Simulation summary

With DD-RSH-CAM + a hydrogenic model with r2SCAN's band mass, we obtain for Cd on In's site in zinc-blende InAs (F-43m) (remark: spin-orbit coupling matters here, and is left out; this method missed its lab check) a (−/0) CTL above the VBM of 0.02 eV and a (−/0) CTL below the CBM of 0.51 eV. Experiment gives InAs (F-43m) a defect level above the valence band of 20 meV (for Cd, acceptor).
Calculations on the gas-phase dissociation CClBr2I → CBr2I + Cl with PBE0-D3(BJ)//ωB97X-D3(BJ) (remark: not checked against measurements) yield a bond dissociation energy (BDE) at 0 K of 2.77 eV.
Calculations on the second saddle point on the pathway for aqueous-phase Si–N cleavage by HF in a Si(NH<sub>2</sub>)<sub>2</sub>F–NHSiH<sub>3</sub> cluster representing silicon nitride (4 further explicit waters, etchant at 1 mol/L, associative path; at this point: Si-O forms) with B3LYP-D4/C-PCM yield a Si–N distance to the leaving group of 1.758 angstrom, an unsigned wavenumber of the imaginary mode of 100 1/cm, a length of the partially formed Si-O bond of 2.369 angstrom and an angle between the forming bond and the leaving-group bond of 169 degrees.
Calculations on the gas-phase dissociative ionization e⁻ + ZnMe(StBu) → Zn(StBu)⁺ + CH3 + 2 e⁻ with r2SCAN-D4//ωB97X-D3(BJ) (remark: not checked against measurements) yield a minimum energy thermochemically required for the reaction at 0 K of 10.49 eV.
Calculations on the band of the antisymmetric deformation of CH3 bonded to N (mixed with the umbrella of CH3 bonded to N; 8 modes per cell) at the reacting site before the step O-H* + O-Hf(C5H5)(NMe2)2* → (O)2Hf(C5H5)(NMe2)* + HNMe2 (earlier: HfCp(NMe2)3 binds at O-H and loses NMe2 as HNMe2) on a-SiO<sub>2</sub> (4.1 OH/nm²) (lateral cell size 1.5 nm²) with PBEsol (remark: such values missed their lab check in r2SCAN+rVV10; one small patch, and a learned potential made the glass) yield an intensity-weighted band centre (harmonic) of 1415 1/cm.
With r2SCAN molecular dynamics, we obtain for the recoil ejection of Ge from the surface of bare Ge(100) p(2x2) slab with tilted dimers (kick 25° from the outward normal at a random open azimuth to the Ge atom, which has 3 Ge-Ge bonds to the surface and is outermost, 1.28 nm² cell at 0 K, one trajectory after a recoil of 6.147 eV) an outward normal displacement of Ge at t = 14.36 fs of 0.51 angstrom, an outward normal displacement of Ge at t = 32.57 fs of 1.07 angstrom, an outward normal displacement of Ge at t = 52.31 fs of 1.54 angstrom, an outward normal displacement of Ge at t = 81.89 fs of 2.05 angstrom, an outward normal displacement of Ge at t = 118.94 fs of 2.53 angstrom and an outward normal displacement of Ge at t = 172.85 fs of 3.01 angstrom.
With RPBE//rev-vdW-DF2, we obtain for a layer of Rh adatoms on the Rh(211) surface (simulation cell of 1.07 nm² in the surface plane) (remark: not checked against measurements; at best metastable in rev-vdW-DF2; a forced packing, past saturation) a mean formation energy per adsorbate at 17.8 per nm², against Rh(s) of 0.27 eV.
With PBEsol in Quantum ESPRESSO on r2SCAN+rVV10 geometries, we obtain for a shorted capacitor of polar (Pca21) ZrO2 (001) between Ni-ended NiSi2(001) electrodes (8 cation planes thick, fluorite-type NiSi2 strained to fit the film, abrupt single-domain model, polarization counted from cubic fluorite) (remark: not checked against measurements; the electrode is strained by up to 5.8%) a normal component of the electric field within the film (negative if directed against the polarisation) of 1.0 MV/cm.
With r2SCAN + Landauer transport, we obtain for the fcc Cu(111) / Lu-terminated C15 Al2Lu(111) junction (bottom-up sequence, lattice matching 13:3 (surface cells), largest strain 1.7%, in-plane rotation of close-packed rows 16° per successive crystal) (remark: this method missed its lab check on sharp joins of pure metals; an idealized interface; it has moments that may be an artifact) an areal resistance of 1.36 fΩ m², a 1 − T̄ for electrons incident from the lower Cu (T̄ = mean transmission probability) of 67.4 %, a R̄ for electrons incident from the upper Al<sub>2</sub>Lu of 31.1 % and an area-normalized Landauer conductance of 0.3621 ×10¹⁵ S/m².
With r2SCAN-D4//PBE0-D3(BJ), we obtain for the gas-phase reaction PdCp(allyl) + HF → Pd(allyl)F + CpH (remark: not checked against measurements) a reaction enthalpy at 298 K of 95.6 kJ/mol.
Calculations on the CH<sub>2</sub>NC + O → CHNC + OH reaction with all species adsorbed on Ru(0001) with rev-vdW-DF2 (remark: not checked against measurements) yield an energy change of the surface reaction, each species adsorbed on its own of 0.61 eV.
Calculations on an isolated pair of neutral Nb and Rh atoms (lowest electronic state found, relative to the separate atoms) with scalar-relativistic PBE0 (remark: not checked against measurements) yield a pair interaction energy at an interatomic distance of 0.3 Å of 10894.4 eV, a pair interaction energy at an interatomic distance of 0.35 Å of 7450.3 eV, a pair interaction energy at an interatomic distance of 0.4 Å of 5226.3 eV, a pair interaction energy at an interatomic distance of 0.45 Å of 3672.5 eV, a pair interaction energy at an interatomic distance of 0.5 Å of 2663.5 eV and a pair interaction energy at an interatomic distance of 0.6 Å of 1511.1 eV.